Simulation summary

Task: estimate the DFT-r2SCAN result for Al<sub>8</sub>AsPSb<sub>6</sub> (Amm2) ([001]–[100] shear strain: +1.8%).
Answer: energy relative to the unstrained cell 1.246 meV/atom and shear stress 0.810 GPa

Q: What does DFT-PBE give for In<sub>6</sub>PAs<sub>3</sub>Sb<sub>2</sub> (P3m1) (under biaxial strain of -3.6% in the (0001) plane)?
A: The volume is 29.4 Å³ per atom.